First-principles data

compound	space group	case	method	remark	result
vacancy-ordered double perovskite Cs2PdI6	-	p-type transport	HSE06 + SOC	-	maximum S²σ/τ at 300 K for abs(S) ≥ 100 μV/K 16 ×10¹⁰ W/(m K² s)
WO3	#113	Sb replacing W (Sb_W), growth conditions giving the lowest defect formation energy	r2SCAN with HSE06 band edges	The perfect crystal gains by a distortion that a defect or a carrier set off in another calculation, so it is probably unstable at 0 K, and these numbers are for the undistorted form	E_form (EF at midgap) 1.56 eV
SrLaAuTeSe2	Cmcm	197Au Mössbauer spectrum	r2SCAN+rVV10	-	Mössbauer quadrupole splitting of gold 0.83 mm/s; EFG Vzz (Au) 7.44 ×10²¹ V/m²; quadrupole asymmetry parameter for gold 0.55
cubic pyrochlore AgSbO3	-	-	revTPSS	-	formation enthalpy -0.98 eV atom⁻¹